Computed values

V_C near the interface of 4H-SiC with SiO₂ on both polar c-plane faces, distance 0.6 Å into the 4H-SiC layer from interface 2, 4H-SiC C-face (0001̄) / SiO₂, site with 4 bonds to Si by HSE06 (remark: one site in one model; one charge is only metastable; this method missed its lab check) => (-1/-2) charge transition level above the VBM of 4H-SiC 3.18 eV, -1/-2 defect level measured down from the conduction-band bottom of 4H-SiC -0.04 eV, -1/-2 CTL referenced to the VBM of amorphous SiO₂ 5.53 eV, depth of the (-1/-2) defect level below the conduction band edge of amorphous SiO₂ 1.94 eV